crystal  symmetry  system  functional  remark  result
BeZn4Se5  I-4  -  DFT (r2SCAN)  -  softest optical mode frequency at q = 0 (negative if unstable) 82.95 cm^-1; ε_∞ (isotropic average) 6.232; direction-averaged n(0) 2.496; extraordinary minus ordinary refractive index 0.003
CaAu2Se2  P-3m1  on the lattice of CaAg2Se2  DFT (r2SCAN)  -  softest optical mode frequency at q = 0 (negative if unstable) -79.46 cm^-1
NbPt₂  P6/mmm  12 GPa  DFT (PBEsol)  -  softest optical mode frequency at q = 0 (negative if unstable) 49.34 cm^-1
epsilon-tricobalt nitride  -  +1.5% strain applied along the [0001] axis  DFT (r2SCAN)  doubtful: the result may have an error that comes from the set-up or the analysis  softest optical mode frequency at q = 0 (negative if unstable) -673.4 cm^-1
O₆Ru₂Sr  P3̄1m  ε_biax = -1.6% in the (101̄0) plane  PET-MAD-S 1.6 (machine-learned potential)  -  softest optical mode frequency at q = 0 (negative if unstable) 108.3 cm^-1
Hf₄W  I4/m  -  MACE-MPA-0 (machine-learned potential)  -  softest optical mode frequency at q = 0 (negative if unstable) 57.91 cm^-1
digallium pentatelluride  I4/m  +1.5% strain applied along the [100] axis  HSE12  -  softest optical mode frequency at q = 0 (negative if unstable) 65.30 cm^-1
AlB2-type hafnium diboride  P6/mmm  +3% strain applied along the [112̄0] axis  PET-OMAD-S (machine-learned potential)  -  softest optical mode frequency at q = 0 (negative if unstable) 395.5 cm^-1